Computed values

bare TiN(100), surface Ti atom (bonded to 6 N; 2.2 Å below the surface's top heavy atom; one of 13 alike) | PBEsol ΔSCF on r2SCAN+rVV10 geometries (remark: its lab check passed, but had no case like this) | ΔBE(Ti 2p3/2) vs. the substrate peak: -0.15 eV